Simulation summary

With r2SCAN+rVV10, we obtain for a surface Ni atom (bonded to 6 Al and 4 Ni, and to Zn of the adsorbate; 0.2 Å below the adsorbate-free surface's top heavy atom; one of 2 alike) beside reacted ZnMe2 (split into CH3Zn (on Al and Ni) and CH3 (on Al and Ni)) on bare NiAl(110) (coverage 1.08 per nm²) (remark: other products may be lower) a shortest Ni–Al bond of 2.40 angstrom, a maximum bond distance r_max(Ni–Al) of 2.50 angstrom, a shortest Ni-Ni bond distance of 2.79 angstrom, a Ni-Ni bond length (max) of 2.87 angstrom and a nickel–zinc bond distance to the adsorbate of 2.47 angstrom.